DFT results

| Formula | Space group | Method | Remark | Mixing enthalpy with respect to R-3m PbBi2Te4 and R-3m PbBi2Se4 [meV per atom] |
|---|---|---|---|---|
| Bi2 Pb1 Se2 Te2 | P2/m | Hartree-Fock | doubtful: it includes the strain energy of another functional's geometry | 26.76 |